First-principles data

With r2SCAN, we obtain for TaNb (Fd-3m) a V/N of 18 Å^3/atom.
Calculations on Sc5RuIn2 (Pbam) with r2SCAN yield a main component Vzz of the EFG tensor at Ru of -9.85 ×10²¹ V/m², an asymmetry parameter η of the Ru EFG tensor of 0.48, a modulus of the ruthenium nuclear quadrupole coupling e²Qq/h of 110 MHz, a highest pure quadrupole resonance frequency of ruthenium of 31.6 MHz, a main component Vzz of the EFG tensor at In of 12.1 ×10²¹ V/m² and an asymmetry parameter η of the In EFG tensor of 0.21.
Calculations on SrMgAg4Sn2 (R-3m) with r2SCAN yield a free-carrier plasma frequency of 4.66 eV, a √⟨v_F²⟩ of 8.59 ×10⁵ m/s, a product of resistivity and mean free path of 20.1 ×10⁻¹⁶ Ω m², a minimum unscreened plasma frequency of 3.27 eV, a maximum Drude plasma frequency of 5.22 eV and a resistivity × MFP along the best axis of 16.9 ×10⁻¹⁶ Ω m².
With r2SCAN+rVV10, we obtain for Ba2ScTaSe6 (Fm-3m) a DOS at EF with SOC of 0.019 per eV per atom.
Calculations on ZnH2P2O7 (C2/c) with r2SCAN+SOC yield an energy separation of the spin-split valence bands of 0.00 meV, a coefficient α of the SOC-induced valence-band spin splitting of 0.00 eV Å, an energy separation of the spin-split conduction bands of 0.00 meV and a SOC-induced spin-splitting parameter α (conduction band) of 0.00 eV Å.
Calculations on Li2HfTeO6 (R3) with r2SCAN yield an effective mass of conduction electrons within the a–b plane of 0.85 m₀ and an electron mass parallel to the c-axis of 0.71 m₀.
Calculations on Mg3RhAg2 (P-3m1) with r2SCAN yield a Rh 4d orbital occupancy per atom of 9.0, an occupied Rh 4d band centre relative to EF of -1.91 eV, an Ag 4d orbital occupancy per atom of 9.9 and an occupied Ag 4d band centre relative to EF of -5.44 eV.
Calculations on Y5Pt2Ge5 (C2/m) with r2SCAN yield a Ge 4p orbital occupancy per atom of 3.0 and an occupied Ge 4p band centre relative to EF of -2.54 eV.
Calculations on Ca2NI (P63/mmc) with r2SCAN yield a second-order elastic constant C11 of 118 GPa, a second-order elastic constant C12 of 37.6 GPa, a second-order elastic constant C13 of 23.2 GPa, a second-order elastic constant C33 of 99.4 GPa and a second-order elastic constant C44 of 29.2 GPa.
With r2SCAN, we obtain for Sr2MgCu (Amm2) a mean net atomic charge of Sr from Bader analysis of 1.17 e, a mean net atomic charge of Mg from Bader analysis of -0.25 e and a mean net atomic charge of Cu from Bader analysis of -2.09 e.
Calculations on Y4Ru2Cu (R-3m) with r2SCAN yield a modulus of rigidity of 31.1 GPa, a Young's modulus of 83.2 GPa, a Poisson's ratio of 0.34, a mass density of 6.59 g/cm^3, a B of 85.3 GPa and an elastic anisotropy (universal index) of 1.0.
With r2SCAN+SOC, we obtain for Ba4MnRuO8 (Cmmm) a magnetic anisotropy constant K of 0.016 MJ/m³ and an anisotropy energy E_ani of 0.011 meV per magnetic atom.
With r2SCAN+U, we obtain for CaPuTi2O6 (Pc) a max. atomic-sphere spin moment ms of 4.38 Bohr magnetons and an energy of the lowest competing magnetic order relative to the lowest altermagnetic order of -6.2 meV per magnetic atom.
With r2SCAN, we obtain for V2CoPt6 (Fmmm) a second-order elastic constant C44 of 93.5 GPa, a second-order elastic constant C55 of 170 GPa and a second-order elastic constant C66 of 100 GPa.
With r2SCAN+rVV10, we obtain for FrYSiS4 (P212121) an average Bader volume of Fr of 42.4 Å^3, an average Bader volume of Y of 14.7 Å^3, an average Bader volume of Si of 5.4 Å^3 and an average Bader volume of S of 31.6 Å^3.
Calculations on Ti2WAl (P4/mmm) with r2SCAN yield a CIELAB lightness of 79, a CIE 1976 a* coordinate of -3, a colour coordinate b* of 1 and a CIELAB chroma C* of 3.